DFT results

[r2SCAN] NaAuH₂S₂ (Pm): formation energy = -0.39 eV/atom
[r²SCAN-L] intermetallic YAl₂Ga₆ (P6/mmm): formation energy = -0.04 eV/atom
[PBEsol] CsMnFeO6 (P-31m) (remark: not the ground state; doubtful): formation energy = -1.33 eV/atom
[PBEsol] Ga2TeSe (Ima2): formation energy = -0.29 eV/atom
[LDA] intermetallic Pd₂Sn (P6₃/mmc) (remark: doubtful: it includes the strain energy of another functional's geometry): formation energy = -0.52 eV/atom
[rev-vdW-DF2] CoPS3 (C2/m): formation energy = -0.36 eV/atom
[optPBE-vdW] Ga₂AsBi (I4̄2d): formation energy = -0.14 eV/atom
[MACE-MPA-0 (machine-learned potential)] intermetallic NbCu₂ (P6/mmm): formation energy = 0.03 eV/atom